Computed values

Crystal  Symmetry  Theory  D_calc [g/cm3]  E_hull (compound itself excluded from the hull) [meV per atom]  Cohesive energy (E_coh) [eV per atom]  N(EF) [per eV per atom]
Co3Ni12Bi  P4/mmm  r2SCAN meta-GGA  9.91  107  4.42  1.03